First-principles data

Task: estimate the DFT (PBEsol) result for Pd2AgSn [C2/m].
Answer: volume 16 Å³/atom